Computed values

wurtzite GaP (P63mc), (10-10) surface, 6.7 Å film
functional: revPBE
remark: doubtful: it includes the strain energy of another functional's geometry
surface energy: 0.57 J m⁻²
experimental value: GaP (zinc-blende, F-43m): surface energy 1.9 J/m² ((110) face)

HfZrTiN<sub>3</sub>(010) surface (Imm2, no. 44), 4.5 Å film
functional: GGA-PBE
surface energy: 1.38 J m⁻²

L11 PtAg (R-3m), (11-20) surface, 9.7 Å film
functional: GGA-PBE
remark: doubtful: it includes the strain energy of another functional's geometry
surface energy: 1.60 J m⁻²

NaLaO<sub>2</sub>(110) surface (I4<sub>1</sub>/amd, no. 141), 8.5 Å film
functional: GGA-PBE
surface energy: 1.15 J m⁻²

CoCu (P-6m2), (11-20) surface, 6.1 Å film
functional: GGA-PBEsol
surface energy: 2.35 J m⁻²

rock-salt ScBi(001) surface, 15.0 Å film
functional: SevenNet-0 (machine-learned potential)
surface energy: 0.50 J m⁻²

ordered CdS<sub>0.8</sub>Se<sub>0.2</sub>(11-20) surface (R3m, no. 160), 4.2 Å film
functional: GGA-PBEsol
surface energy: 0.34 J m⁻²

ordered Mg<sub>0.5</sub>Zn<sub>0.5</sub>O(10-10) surface (R-3m, no. 166), 3.5 Å film
functional: r²SCAN
surface energy: 1.75 J m⁻²

In<sub>2</sub>PBr(100) surface (Pmn2<sub>1</sub>, no. 31), 8.3 Å film
functional: GGA-PBEsol
surface energy: 0.13 J m⁻²

InGaAlAs<sub>3</sub>(010) surface (Imm2, no. 44), 6.2 Å film
functional: GGA-PBEsol
surface energy: 0.72 J m⁻²

Sc<sub>2</sub>AlN<sub>3</sub>(001) surface (Immm, no. 71), 9.2 Å film
functional: GGA-PBEsol
surface energy: 2.75 J m⁻²

KH (Fm-3m), (110) surface, 4.0 Å film
functional: LDA (VWN)
remark: doubtful: it includes the strain energy of another functional's geometry
surface energy: 0.34 J m⁻²

TiNbRu<sub>2</sub>(110) surface (P4/mmm, no. 123), 8.6 Å film
functional: GGA-PBE
remark: doubtful: it includes the strain energy of another functional's geometry
surface energy: 2.19 J m⁻²

Co2NiSi6 (I4/mmm), (100) surface, 7.5 Å film
functional: DFT-LDA
remark: doubtful: it includes the strain energy of another functional's geometry
surface energy: 2.02 J m⁻²

Bi-I(11-20) surface, 11.3 Å film
functional: DFT-LDA
surface energy: 0.54 J m⁻²
experimental value: Bi (phase not stated): mean surface energy 0.5 J/m² (513 K)

Hf2ZrCN2 (I4/mmm), (001) surface, 20.8 Å film
functional: MACE-MPA-0 (machine-learned potential)
surface energy: 1.38 J m⁻²

ordered Ge<sub>0.5</sub>Si<sub>0.5</sub>O<sub>2</sub>(100) surface (P-42<sub>1</sub>m, no. 113), 8.6 Å film
functional: SevenNet-l3i5 (machine-learned potential)
surface energy: 0.91 J m⁻²

CrB-type CaSi(001) surface, 7.8 Å film
functional: MACE-MPA-0 (machine-learned potential)
surface energy: 0.83 J m⁻²

galena (PbS) (Fm-3m, no. 225), (110) facet, 4.2 Å film
functional: revPBE
remark: doubtful: it includes the strain energy of another functional's geometry
surface energy: 0.08 J m⁻²

δ-AuSn(10-10) surface (P6<sub>3</sub>/mmc, no. 194), 7.5 Å film
functional: DFT-LDA
remark: doubtful: it includes the strain energy of another functional's geometry
surface energy: 0.95 J m⁻²

geikielite (MgTiO3) (R-3), (0001) surface, 13.9 Å film
functional: GGA-PBEsol
surface energy: 1.11 J m⁻²

Pt<sub>4</sub>Pd(100) surface (C2/m, no. 12), 8.0 Å film
functional: EAM (force field)
surface energy: 2.29 J m⁻²

YNbO<sub>4</sub>(010) surface (Imm2, no. 44), 13.2 Å film
functional: PET-OMat-S (machine-learned potential)
surface energy: 0.75 J m⁻²

MgAgAs-type HfNiSn(110) surface, 6.5 Å film
functional: r²SCAN
surface energy: 2.10 J m⁻²

triclinic RuP<sub>4</sub>(001) surface, 18.6 Å film
functional: r²SCAN
surface energy: 1.54 J m⁻²

ordered Hf<sub>0.5</sub>Ti<sub>0.5</sub>N(100) surface (P4/nmm, no. 129), 7.8 Å film
functional: GGA-PBE
surface energy: 2.59 J m⁻²

ZrMoN<sub>2</sub>(11-20) surface (P-6m2, no. 187), 6.0 Å film
functional: PET-MAD-S 1.6 (machine-learned potential)
surface energy: 1.84 J m⁻²

Au2O3 (Fdd2), (010) surface, 12.8 Å film
functional: r²SCAN
surface energy: 1.42 J m⁻²

NbCoPb(110) surface (F-43m, no. 216), 8.5 Å film
functional: MACE-MPA-0 (machine-learned potential)
surface energy: 1.46 J m⁻²

PdAg<sub>3</sub>(11-20) surface (P-6m2, no. 187), 8.4 Å film
functional: EAM (force field)
surface energy: 1.20 J m⁻²

α-MnS (Fm-3m), (001) surface, 10.2 Å film
functional: SevenNet-l3i5 (machine-learned potential)
remark: not the ground state
surface energy: 0.21 J m⁻²

PtAgCu3 (R3m), (11-20) surface, 8.2 Å film
functional: r²SCAN
remark: doubtful: it includes the strain energy of another functional's geometry
surface energy: 1.56 J m⁻²